Simulation summary

When V2Zn (#69) is calculated with DFT (r2SCAN), the DOS at EF is 0.70 per eV per atom.
When Ag5Ga4Sn (C2/m) is calculated with DFT (r2SCAN), the DOS at EF is 0.32 per eV per atom.
We ran DFT (r2SCAN) on Mn2Pd8Pt (C2/m) and found that its DOS at EF is 0.94 per eV per atom.
When La6Ir3Ga (#11) is calculated with DFT (r2SCAN), the DOS at EF is 0.60 per eV per atom.